Simulation summary

Within binary-encounter-Bethe (BEB) theory on Hartree-Fock orbitals with an ωB97M-V threshold, gaseous HfF4 (name: hafnium tetrafluoride) (remark: not checked against measurements; its ionization threshold is unsure; Hartree-Fock's electronic state may differ from DFT's) is found to have a total electron impact ionisation cross-section at 500 eV of 4.46 Å² and a total electron impact ionisation cross-section at 1000 eV of 2.86 Å².